{"compound": "Sn7Pd9Zr8", "space_group": "F-43m, No. 216", "method": "r2SCAN", "net magnetization [μ_B/atom]": 0.00}
{"compound": "Tl3Pd5(1 0 0) slab", "space_group": "Cmcm, No. 63", "method": "r2SCAN", "WF [eV]": 4.41}
{"compound": "Al2Sr3Si3O12(1 1 0) slab", "space_group": "Ia-3d, No. 230", "method": "r2SCAN", "E_surf [J m-2]": 1.35}
{"compound": "Hf8ZnCd3Ca4O24(0 0 1) slab", "space_group": "P-1, No. 2", "method": "r2SCAN", "E_ads of intact H2O with the calculation's own functional [eV]": -0.72}
{"compound": "NiAs-type SnCu", "method": "r2SCAN", "shear modulus of elasticity [GPa]": 42, "modulus of elasticity in tension [GPa]": 108}
{"compound": "AgHgZnGaSe4", "space_group": "I-4", "system": "(101) surface", "method": "r2SCAN+rVV10", "E_surf [J m-2]": 0.48}
{"compound": "Li2SiTeSe2", "space_group": "Cmc2_1, No. 36", "method": "r2SCAN+rVV10", "ρ_calc [g/cc]": 3.66, "signed distance to the hull of all other phases (positive above) [meV/atom]": 18, "atomization energy per atom [eV per atom]": 3.53}
{"compound": "CdSc2Se4", "space_group": "Fd-3m", "method": "r2SCAN+rVV10", "ρ_calc [g/cc]": 4.86, "signed distance to the hull of all other phases (positive above) [meV/atom]": -3, "atomization energy per atom [eV per atom]": 4.56}